Simulation summary

[r²SCAN] YHfZn2 (P4/mmm): electronic density of states N(E_F) with SO coupling = 0.66 per eV per atom, atomisation energy per atom including spin-orbit effects = 3.54 eV/atom
[r²SCAN+rVV10] La6Ge2Bi3Te (C2/m): electronic density of states N(E_F) with SO coupling = 0.38 per eV per atom
[r²SCAN] Ca3Pd2Pt (P4/mmm): electronic density of states N(E_F) with SO coupling = 0.29 per eV per atom
[r²SCAN] Sc4Mg3Pt (P4/mmm): electronic density of states N(E_F) with SO coupling = 0.65 per eV per atom, atomisation energy per atom including spin-orbit effects = 3.66 eV/atom
[r²SCAN] YMgNi4Sn2 (R-3m): electronic density of states N(E_F) with SO coupling = 0.62 per eV per atom
[r²SCAN] HfPd5Si (P4/mmm): electronic density of states N(E_F) with SO coupling = 0.20 per eV per atom
[r²SCAN] PdPtAg2 (P6_3/mmc): electronic density of states N(E_F) with SO coupling = 0.45 per eV per atom
[r²SCAN] VW5Ir6 (Immm): electronic density of states N(E_F) with SO coupling = 0.53 per eV per atom, atomisation energy per atom including spin-orbit effects = 7.08 eV/atom
[r²SCAN] YAu2Ga2 (P4/nmm): electronic density of states N(E_F) with SO coupling = 0.41 per eV per atom
[r²SCAN] Mg6PtZn (I4/mmm): electronic density of states N(E_F) with SO coupling = 0.29 per eV per atom, atomisation energy per atom including spin-orbit effects = 2.38 eV/atom
[r²SCAN] TaNbCo (Fmmm): electronic density of states N(E_F) with SO coupling = 0.81 per eV per atom, atomisation energy per atom including spin-orbit effects = 6.31 eV/atom
[r²SCAN] Hf4AlAsN2 (P-6m2): electronic density of states N(E_F) with SO coupling = 0.30 per eV per atom
[r²SCAN] Pd8Au2B (Imm2): electronic density of states N(E_F) with SO coupling = 0.70 per eV per atom
[r²SCAN] PtAg2Zn6 (C2/c): electronic density of states N(E_F) with SO coupling = 0.24 per eV per atom
[r²SCAN] Sr2Ca5Sn3N2 (Cmmm): electronic density of states N(E_F) with SO coupling = 0.15 per eV per atom
[r²SCAN] Nb2Co2Ir (P4/mbm): electronic density of states N(E_F) with SO coupling = 0.43 per eV per atom, atomisation energy per atom including spin-orbit effects = 5.93 eV/atom